Calculated properties

[RPBE//rev-vdW-DF2] H-transfer step from adsorbed CH3CH2CH2CH to the W(110) surface, CH3CH2CH2CH* → CH3CH2CH2C* + H* (remark: not checked against measurements): reaction energy relative to isolated adsorbed species, without coadsorbate interactions = -0.94 eV
[rev-vdW-DF2] cyclo[C(CH(CH3)2)CH2CH2CH(CH3)CH2CH2]_ad → cyclo[C(CH(CH3)2)CH2CH2CH(CH3)CH2CH]_ad + H_ad on the (10-11) surface of Ru (remark: not checked against measurements): reaction energy relative to isolated adsorbed species, without coadsorbate interactions = -0.71 eV
[r2SCAN+rVV10//rev-vdW-DF2] surface step CCCCHO* + O* → CCCCO* + OH* on the (110) face of molybdenum (remark: not checked against measurements): reaction energy relative to isolated adsorbed species, without coadsorbate interactions = 1.53 eV
[r2SCAN+rVV10//rev-vdW-DF2] RhH(CO)* fragmentation step giving RhH* + CO* on an Rh(111) slab (remark: this method puts whole depositions too far uphill; the slab's lower magnetic state isn't used): reaction energy relative to isolated adsorbed species, without coadsorbate interactions = 0.22 eV
[HSE06-D3(BJ)//r2SCAN+rVV10] Si0.5Ge0.5(100)-2×1 capped with one H per dimer atom, etch step F2(g) → 2 F (together on its neighbour Si), with the surface's Ge-Si and Si-H parted (the first reaction of F2 near the Ge-Si dimer bond of (*Si)2(*SiH)GeH), starting geometry around one Ge atom: Ge-H bond of 1.54 Å, Ge-Si bonds of 2.40, 2.41 and 2.44 Å, in a cell of 1.22 nm² (remark: not checked against measurements; one random arrangement of the alloy; other bonds change too): reaction energy with the separated reactants as the zero of energy = -7.31 eV
[rev-vdW-DF2] loss of one I atom from adsorbed AlClI to the Al/Ni-terminated NiAl(110) surface, leaving AlCl* and I* (remark: this method puts whole depositions too far uphill): reaction energy relative to isolated adsorbed species, without coadsorbate interactions = -0.14 eV
[optB88-vdW//r2SCAN+rVV10] amorphous SiO2 surface with an OH density of 4.1 nm⁻², reaction [C2F3O2]* + Mo(CO)6 → [C2F3O2]Mo(CO)5* + CO at a full inhibitor layer of CF3COOH (bound by CF3COOH + OH* → C2O2F3* + H2O; 3.4 per nm²), surface cell area 1.45 nm² (remark: not checked against measurements; one patch of a glass that a learned potential made; the slab has a lower form): adsorbed-product state energy with respect to the isolated reactants = 0.25 eV, ΔE_r for non-interacting reactants going to non-interacting products = 0.44 eV
[r2SCAN+rVV10] otherwise bare Si(001)-(2×1), reaction I* + H* → HI(g) (recombinative desorption) at neighbouring atoms of two dimers in one row (Si-I and Si-H), 2.36 nm² supercell (remark: not checked against measurements; a bare dimer is flat rather than buckled in some state; the reference surface relaxed to a lower form): net reaction energy to the desorbed, separated products = 2.89 eV
[optB88-vdW//rev-vdW-DF2] the reaction Ir(CH2CHCH2)(CO)2* → Ir(CH2CHCH2)(CO)* + CO* on Ir(111) (remark: this method puts whole depositions too far uphill): reaction energy relative to isolated adsorbed species, without coadsorbate interactions = -0.31 eV
[r2SCAN+rVV10//rev-vdW-DF2] reaction Sc(acac)3* + H* → Sc(acac)2* + Hacac* on Al/Sc-terminated Al3Sc(111), Hacac: acetylacetone (enol), acac: acetylacetonate (remark: this method puts whole depositions too far uphill): reaction energy relative to isolated adsorbed species, without coadsorbate interactions = 1.33 eV
[r2SCAN+rVV10//rev-vdW-DF2] H-transfer step from adsorbed OCHNCHO to the Cu(111) surface, OCHNCHO* → OCHNCO* + H* (remark: not checked against measurements): reaction energy relative to isolated adsorbed species, without coadsorbate interactions = 0.86 eV
[optB88-vdW//r2SCAN+rVV10] amorphous HfO2 with 6.7 OH per nm², reaction O-H* + Hf(MeCp)2Me(OMe) → O-Hf(MeCp)2Me* + MeOH (Hf(MeCp)2Me(OMe) = methoxo(methyl)bis(methylcyclopentadienyl)hafnium) at a full inhibitor layer of acetylacetone (enol) (bound by Hacac + OH* → C5H7O2* + H2O; 3.3 per nm²), 1.19 nm² cell (remark: not checked against measurements; a spectator ligand has slipped on or left its metal; a surface atom is drawn up, over an unknown barrier; one patch of a glass that a learned potential made): adsorbed-product state energy with respect to the isolated reactants = 1.48 eV, ΔE_r for non-interacting reactants going to non-interacting products = 2.56 eV